{"formula": "Pb₃HfNb₂O₉", "sg": "Cmmm", "xc": "DFT (PBEsol)", "volume [Å³ per atom]": 13.4}
{"formula": "CoAuSn₈", "sg": "C222", "case": "-2% strain applied along the [100] axis", "xc": "LDA (VWN)", "average DOS within approximately ±0.2 eV of the Fermi level [states/eV per atom]": 0.397}
{"formula": "Sc2InGaO6", "sg": "R3", "case": "-2.25% uniaxial strain along [11-20]", "xc": "r2SCAN meta-GGA", "computed smallest direct gap [eV]": 3.885}
{"formula": "B2 PdAl", "sg": "Pm-3m", "case": "at 10 GPa", "xc": "rSCAN", "volume [Å³ per atom]": 13.5}
{"formula": "ordered Ga₀.₂₅Al₀.₇₅Sb₀.₅As₀.₅", "sg": "R3m", "xc": "DFT (PBEsol)", "remark": "without LO-TO splitting", "maximum zone-center phonon frequency (no LO-TO splitting) [cm⁻¹]": 356}
{"formula": "CdZnNb2S7", "sg": "C2", "case": "+1.5% biaxial strain in the (001) plane", "xc": "optB88-vdW", "computed bandgap energy [eV]": 0.71}
{"formula": "Y₁₀FeIn₃", "sg": "P6₃/mmc", "xc": "DFT (PBE)", "max. atomic spin moment m_s [Bohr magnetons]": 0.000}
{"formula": "ordered InP₀.₅As₀.₅", "sg": "Cm", "case": "biaxially strained by +0.8% in the (001) plane", "xc": "DFT (PBEsol)", "a-axis length [Å]": 22.16, "b lattice parameter [Å]": 4.268, "lattice parameter c [Å]": 7.299, "crystallographic density D_x [g/cm3]": 5.143, "average nearest-neighbour interatomic distance [Å]": 2.577, "shortest As–X distance (X in the first shell) [Å]": 2.614}
{"formula": "Cu₂HgSiO₄", "sg": "P3̄m1", "xc": "SevenNet-l3i5 (machine-learned potential)", "lowest q = 0 optical phonon frequency ν_opt (minus sign if imaginary) [cm⁻¹]": 26.73}
{"formula": "VHfZrNbO₈", "sg": "I4̄", "case": "6 GPa", "xc": "r2SCAN+D3(BJ)", "max. atomic spin moment m_s [Bohr magnetons]": 1.486}
{"formula": "ordered MoS₀.₇₅Te₁.₂₅", "sg": "Cm", "xc": "DFT-LDA", "remark": "doubtful: it includes the strain energy of another functional's geometry", "E_f [eV/atom]": -0.55}
{"formula": "HfTaNbC₃", "sg": "P3̄m1", "case": "P3̄m1-ordered, unlike-pair fraction 0%", "xc": "PW91", "remark": "doubtful: it includes the strain energy of another functional's geometry", "E_f [eV/atom]": -0.82}
{"formula": "WC-type niobium nitride", "xc": "DFT (PBEsol)", "average DOS within approximately ±0.2 eV of the Fermi level [states/eV per atom]": 0.127}
{"formula": "Ge₂Si", "sg": "P3m1", "xc": "PET-OMat-S (machine-learned potential)", "volume [Å³ per atom]": 22.6}
{"formula": "Hf₂ZrO₆", "sg": "P3̄m1", "xc": "r2SCAN meta-GGA", "remark": "doubtful: it includes the strain energy of another functional's geometry", "E_f [eV/atom]": -3.81}
{"formula": "SrSnS₃", "sg": "R3m", "xc": "DFT (PBE)", "volume [Å³ per atom]": 24.7}